A free-standing 2D crystal of MoWS4 (+0.5% in-plane biaxial strain) was studied in r2SCAN, where its electron affinity equals 4.31 eV.